First-principles data

Cd3SeTe2 in Imm2, ε_biax = -0.75% in the (010) plane; r²SCAN+rVV10; volume 32.3 Å³/atom